| Crystal | Space group | Method | Remark | Result |
|---|---|---|---|---|
| BONH2 | P2_1/m | HSE06+D3 | - | ΔEf -1.18 eV per atom |
| MgSb3Te2 | P-3m1 | r²SCAN+rVV10, for the best-conducting or the mean polarisation | above a zero of ε1 at 0.68 eV that is too damped to count | Epl of the lowest plasmon mode (best-conducting or average polarization) 5.29 eV |